PBE+SOC gives TaMo (No. 65) a density of states within about 0.2 eV of the Fermi level of 0.724 states/eV per atom and a mean Fermi velocity of 6.408 10⁵ m/s.
DFT (PBE) predicts that Re3As2S3 (No. 189) has a density of states within about 0.2 eV of the Fermi level of 0.596 states/eV per atom.
r2SCAN meta-GGA gives AlCu (Pm-3m) a density of states within about 0.2 eV of the Fermi level of 0.287 states/eV per atom, a mean Fermi velocity of 9.123 10⁵ m/s and an energy relative to the C2/m structure of 66.39 meV/atom.
DFT (PBE) gives TiNiSi2 (No. 31) a density of states within about 0.2 eV of the Fermi level of 0.379 states/eV per atom.